First-principles data

Calculations on WTeSe (P-6m2) with r2SCAN shifted to the HSE06 gap+SOC yield a calculated E_onset − Eg of 0.67 eV, a threshold energy for direct absorption of 10 per micrometer of 1.69 eV, an α_dir(589 nm) of 20 per μm and a limiting efficiency of a 0.5-micrometre-thick solar cell based on the direct absorption spectrum of 12.8 %.
Calculations on TlAg2VCl6 (P1) with r2SCAN+U+rVV10 shifted to the HSE06 gap yield a calculated E_onset − Eg of 0.15 eV, a threshold energy for direct absorption of 10 per micrometer of 4.41 eV, an α_dir(589 nm) of 0.00 per μm and a limiting efficiency of a 0.5-micrometre-thick solar cell based on the direct absorption spectrum of 14.3 %.
With r2SCAN shifted to the HSE06 gap+SOC, we obtain for BiPCl (C2/m) a calculated E_onset − Eg of 0.75 eV, a threshold energy for direct absorption of 10 per micrometer of 1.90 eV, an α_dir(589 nm) of 14 per μm and a limiting efficiency of a 0.5-micrometre-thick solar cell based on the direct absorption spectrum of 5.6 %.
With r2SCAN+rVV10 shifted to the HSE06 gap, we obtain for RbCu2Sc3Te6 (C2/m) a calculated E_onset − Eg of 0.50 eV, a threshold energy for direct absorption of 10 per micrometer of 1.76 eV, an α_dir(589 nm) of 25 per μm and a limiting efficiency of a 0.5-micrometre-thick solar cell based on the direct absorption spectrum of 13.8 %.
Calculations on ScTaNbO6 (P42nm) with r2SCAN shifted to the HSE06 gap yield a calculated E_onset − Eg of 0.11 eV, a threshold energy for direct absorption of 10 per micrometer of 2.36 eV, an α_dir(589 nm) of 3.3 per μm and a limiting efficiency of a 0.5-micrometre-thick solar cell based on the direct absorption spectrum of 25.7 %.
With r2SCAN shifted to the HSE06 gap, we obtain for Ca3ThPu2N6 (C2/m) a calculated E_onset − Eg of 0.00 eV, a threshold energy for direct absorption of 10 per micrometer of 1.40 eV, an α_dir(589 nm) of 13 per μm and a limiting efficiency of a 0.5-micrometre-thick solar cell based on the direct absorption spectrum of 33.5 %.
Calculations on Ca4SbNTe (Cmcm) with r2SCAN+rVV10 shifted to the HSE06 gap yield a calculated E_onset − Eg of 0.39 eV, a threshold energy for direct absorption of 10 per micrometer of 2.69 eV, an α_dir(589 nm) of 2.7 per μm and a limiting efficiency of a 0.5-micrometre-thick solar cell based on the direct absorption spectrum of 19.3 %.
Calculations on CaHfIrO6 (P-31c) with r2SCAN shifted to the HSE06 gap yield a calculated E_onset − Eg of 0.10 eV, a threshold energy for direct absorption of 10 per micrometer of 2.29 eV, an α_dir(589 nm) of 1.0 per μm and a limiting efficiency of a 0.5-micrometre-thick solar cell based on the direct absorption spectrum of 19.5 %.